Computed values

| Crystal | Space group | Theory | Volume [Å³/atom] |
|---|---|---|---|
| GaVI2Br | Cmcm | r²SCAN+rVV10 | 30 |
| Cu3Mn2TaO6 | C2/m | r²SCAN+U+rVV10 | 13 |
| LaCo3 | Pnma | r2SCAN | 17 |
| RbAgIn2O4 | P-6m2 | r2SCAN | 15 |
| NbW2S5Cl | R3m | HSE06+D3 | 17 |
| gadolinium titanium tantalate | P2_1/c | r2SCAN | 12 |
| La4GaTe3 | Cmmm | r²SCAN+rVV10 | 33 |
| ScGaWO6 | C2/c | r2SCAN | 11 |